Calculated properties

## In4TeSeS2 in R3m
PET-MAD-S 1.6+D3(BJ) (machine-learned potential) results
remark: without LO-TO splitting
highest zone-center phonon frequency: 273 cm⁻¹

## RbCu4S3 in P4/mmm, no. 123
PET-OMAD-S (machine-learned potential) results
remark: without LO-TO splitting
highest zone-center phonon frequency: 289 cm⁻¹

## PdSnSb2 in Cmmm, no. 65
HISS results
remark: without LO-TO splitting
highest zone-center phonon frequency: 191 cm⁻¹

## AuMg4 in I4/mmm, no. 139
DFT-r2SCAN results
remark: without LO-TO splitting
highest zone-center phonon frequency: 293 cm⁻¹